Compound & Space group & System & Functional & Remark & Result \\
\hline
Ga$_{6}$Sn & P4/nbm & (101) surface, thickness t = 9.4 Å & SCAN+rVV10 & - & E$_{vac}$ − E$_{F}$ 4.35 eV \\
VWGeSi3 & Amm2 & - & DFT (PBEsol) & - & cell length a 4.508 Å; b-axis length 4.524 Å; c lattice constant 7.891 Å; volumetric mass density 8.083 g cm⁻³; ⟨d$_{NN}$⟩ 2.591 Å; closest atom–atom distance 2.581 Å \\
Sr$_{4}$BiSbBr$_{2}$ & P2$_{1}$/m & - & HSE06 hybrid DFT & - & volumetric mass density 4.614 g cm⁻³; ⟨d$_{NN}$⟩ 3.294 Å; cell length a 9.327 Å; b-axis length 4.834 Å; c lattice constant 13.44 Å; lattice parameter β (conventional cell) 92.94 degrees \\
MgLaYAl & F-43m & (110) surface, 5.3 Å film & r2SCAN meta-GGA & - & mean density of states in a window of roughly ±0.2 eV centred on E$_{F}$ 1.290 states/eV per atom \\
Au$_{3}$Zn$_{8}$ & C2/m & - & PET-OMat-S (machine-learned potential) & - & atomic volume 15.6 Å^3/atom \\
Ti$_{4}$WGe$_{3}$ & I4/mcm & (101) surface, thickness t = 4.5 Å & PET-OMAD-S (machine-learned potential) & - & surface energy 1.97 J/m^2 \\
LiFeAl$_{2}$O$_{6}$ & C2/m & (010) surface, thickness t = 16.8 Å & r2SCAN+rVV10 & not the ground state & electron affinity (EA) 5.46 eV \\
LaY$_{4}$Al$_{2}$ & - & film, in (11$\bar{2}$0) orientation,, about 8 Å thick, orientation given in the ordered crystal's axes, with cadmium in place of the outermost aluminum & DFT-LDA & - & mean density of states in a window of roughly ±0.2 eV centred on E$_{F}$ 1.186 states/eV per atom \\
ScHfAg & Pnma & (001) surface, thickness t = 18.1 Å & WC & doubtful: it includes the strain energy of another functional's geometry & surface energy 2.17 J/m^2 \\
Ga$_{2}$InB$_{3}$AsSb$_{5}$ & Pmm2 & - & DFT (PBEsol) & - & formation energy 0.30 eV per atom \\
Ti$_{3}$ZnAl & Cmcm & - & MS-PBEl & - & mean density of states in a window of roughly ±0.2 eV centred on E$_{F}$ 0.942 states/eV per atom \\
Ga$_{5}$AlAs$_{5}$Sb & Pm & neutral point defect F$_{i}$, 24-atom supercell, elemental reference states & HSE06 hybrid DFT & doubtful: it includes the strain energy of another functional's geometry & formation energy E$_{f}$ -2.06 eV \\